DFT results

According to HSE, AcCeLi₂Se₄ [P2/m, monoclinic] has a calculated band gap of 2.5 eV.
At the r2SCAN+rVV10 level, ordered Ta₀.₅Nb₀.₅Se₂ [C2/m, monoclinic] shows a calculated band gap of 0.0 eV.
At the GW (G₀W₀@r2SCAN) level, MgN₂O₆ [Pa-3, cubic] shows a calculated band gap of 8.3 eV.
At the HSE level, CuK₅O₂S [P4/mmm, tetragonal] shows a calculated band gap of 2.8 eV.
According to HSE, Sc₃SiN₂ [P6₃/mmc, hexagonal] has a calculated band gap of 0.0 eV.
According to HSE, ReCdSr₂O₆ [C2/m, monoclinic] has a calculated band gap of 1.4 eV.
At the r²SCAN level, CrWV₃ [C2/m, monoclinic] shows a calculated band gap of 0.0 eV.
According to r²SCAN, AgCuPd [C2/m, monoclinic] has a calculated band gap of 0.0 eV.
According to HSE, EuRb₂F₆ [P-3m1, trigonal] has a calculated band gap of 2.0 eV.
According to HSE, C₁₂H₁₆CdN₂O₁₀ [P-1, triclinic] has a calculated band gap of 4.0 eV.
At the r²SCAN level, VUAgO₆ [P2₁/c, monoclinic] shows a calculated band gap of 1.9 eV.
At the r²SCAN level, Nb₃CrSe₆ [P1, triclinic] shows a calculated band gap of 0.1 eV.